Computed values

Al<sub>2</sub>B<sub>3</sub>As<sub>3</sub>Sb<sub>2</sub> in Imm2, no. 44
functional: GGA-PBEsol
volume: 18.9 Å³/atom

FeIr3 in Pm-3m, -0.8% uniaxial strain along [001]
functional: BEEF-vdW
volume: 14.0 Å³/atom